DFT results

Crystal; Symmetry; Theory; Result
RbTlCoI4; P21/m; r²SCAN+U+rVV10; "nearest neighbours (Co–I) 2.59 Å; nearest neighbours (Tl–I) 3.52 Å; nearest neighbours (Rb–I) 3.56 Å"
LaFe2Si2; I4/mmm; DFT-r2SCAN; "nearest neighbours (Fe–Si) 2.38 Å; nearest neighbours (La–Si) 3.20 Å"
MgHg2CdSe4; I-42m; r²SCAN+rVV10; "nearest neighbours (Mg–Se) 2.56 Å; nearest neighbours (Cd–Se) 2.64 Å; nearest neighbours (Hg–Se) 2.66 Å"
sodium lithium cerium selenide NaLi₃Ce₂Se₆; #12; DFT-r2SCAN; "nearest neighbours (Ce–Se) 2.70 Å; nearest neighbours (Li–Se) 2.71 Å; nearest neighbours (Na–Se) 2.95 Å"
CaLa14Sc; P4/mmm; DFT-r2SCAN; "nearest neighbours (La–La) 3.64 Å; nearest neighbours (La–Sc) 3.71 Å; nearest neighbours (Ca–La) 3.77 Å"
Zr2CoAs; P21/m; DFT-r2SCAN; "nearest neighbours (Co–As) 2.45 Å; nearest neighbours (Zr–Co) 2.65 Å"
C₁₁H₉F₂N₅OS; #2; r²SCAN+rVV10; nearest neighbours (C–S) 1.67 Å
Cs₂NbCl₂F₄; #12; r²SCAN+rVV10; "nearest neighbours (Nb–F) 1.97 Å; nearest neighbours (Nb–Cl) 2.47 Å; nearest neighbours (Cs–F) 3.11 Å"
copper scandium hafnium selenide CuScHfSe₄; #74; DFT-r2SCAN; "nearest neighbours (Cu–Se) 2.40 Å; nearest neighbours (Hf–Se) 2.66 Å; nearest neighbours (Sc–Se) 2.69 Å"
CaLa₂Au₃ intermetallic; #123; DFT-r2SCAN; "nearest neighbours (La–Au) 3.20 Å; nearest neighbours (Ca–Au) 3.22 Å"
ScHfZr2N4; P2/m; DFT-r2SCAN; "nearest neighbours (Hf–N) 2.25 Å; nearest neighbours (Sc–N) 2.25 Å; nearest neighbours (Zr–N) 2.29 Å"
RhIrCuGa intermetallic; #216; DFT-r2SCAN; "nearest neighbours (Ir–Cu) 2.58 Å; nearest neighbours (Rh–Cu) 2.58 Å; nearest neighbours (Rh–Ga) 2.58 Å"
NbMoCo; Fddd; DFT-r2SCAN; "nearest neighbours (Co–Co) 2.43 Å; nearest neighbours (Nb–Co) 2.54 Å; nearest neighbours (Mo–Co) 2.56 Å"
barium nickel arsenide BaNiAs; #62; r²SCAN+rVV10; "nearest neighbours (Ni–As) 2.31 Å; nearest neighbours (Ba–Ni) 3.09 Å"
CaBe2Ge2-type LaIr₂Si₂; -; DFT-r2SCAN; "nearest neighbours (Ir–Si) 2.45 Å; nearest neighbours (La–Ir) 3.19 Å"
Rh₂Zn intermetallic; #8; DFT-r2SCAN; "nearest neighbours (Rh–Zn) 2.61 Å; nearest neighbours (Rh–Rh) 2.62 Å"
Ni(SO₄)₂; #146; r²SCAN+U; "nearest neighbours (S–O) 1.45 Å; nearest neighbours (Ni–O) 2.01 Å"
yttrium palladium selenide Y₃PdSe₂; #70; DFT-r2SCAN; "nearest neighbours (Y–Pd) 2.80 Å; nearest neighbours (Y–Se) 2.89 Å"
Cs₄InAsCl₁₂; #123; r²SCAN+rVV10; "nearest neighbours (As–Cl) 2.26 Å; nearest neighbours (In–Cl) 2.52 Å; nearest neighbours (Cs–Cl) 3.48 Å"
CdInIBr₄; #12; r²SCAN+rVV10; "nearest neighbours (In–Br) 2.46 Å; nearest neighbours (Cd–Br) 2.63 Å; nearest neighbours (Cd–I) 2.79 Å"
calcium lanthanum vanadium nitride Ca₂LaVN₄; #31; DFT-r2SCAN; "nearest neighbours (V–N) 1.78 Å; nearest neighbours (Ca–N) 2.24 Å; nearest neighbours (La–N) 2.28 Å"
Hf4SnSb7; Pm; DFT-r2SCAN; "nearest neighbours (Sn–Sb) 2.90 Å; nearest neighbours (Hf–Sb) 2.91 Å; nearest neighbours (Hf–Sn) 2.93 Å"
Ba₆As₂NSe; #14; r²SCAN+rVV10; "nearest neighbours (Ba–N) 2.74 Å; nearest neighbours (Ba–Se) 3.17 Å; nearest neighbours (Ba–As) 3.29 Å"
EuPtSn intermetallic; #62; DFT-r2SCAN; "nearest neighbours (Pt–Sn) 2.73 Å; nearest neighbours (Eu–Pt) 3.09 Å"
V₂AuGa intermetallic; #129; DFT-r2SCAN; "nearest neighbours (V–Ga) 2.67 Å; nearest neighbours (V–V) 2.68 Å; nearest neighbours (V–Au) 2.73 Å"
Ti₆MoAl₃ intermetallic; #11; DFT-r2SCAN; "nearest neighbours (Ti–Mo) 2.62 Å; nearest neighbours (Ti–Al) 2.71 Å; nearest neighbours (Ti–Ti) 2.80 Å"
K₂AgAsO₄; #82; DFT-r2SCAN; "nearest neighbours (As–O) 1.70 Å; nearest neighbours (Ag–O) 2.32 Å; nearest neighbours (K–O) 2.60 Å"
C₁₂H₈N₂O₆S; #4; r²SCAN+rVV10; "nearest neighbours (C–H) 1.08 Å; nearest neighbours (O–N) 1.22 Å; nearest neighbours (C–C) 1.38 Å; nearest neighbours (O–S) 1.44 Å"
Mg₅Pd₆Sn intermetallic; #65; DFT-r2SCAN; "nearest neighbours (Mg–Pd) 2.73 Å; nearest neighbours (Pd–Sn) 2.76 Å"
La₂Pt₆Sn intermetallic; #12; DFT-r2SCAN; "nearest neighbours (Pt–Sn) 2.63 Å; nearest neighbours (La–Pt) 3.02 Å"
lithium silver bismuth bromide Li₂AgBiBr₆; #5; r²SCAN+rVV10; "nearest neighbours (Li–Br) 2.72 Å; nearest neighbours (Ag–Br) 2.84 Å; nearest neighbours (Bi–Br) 2.86 Å"
PbAlBrCl₄; #12; r²SCAN+rVV10; "nearest neighbours (Al–Cl) 2.15 Å; nearest neighbours (Pb–Br) 2.82 Å"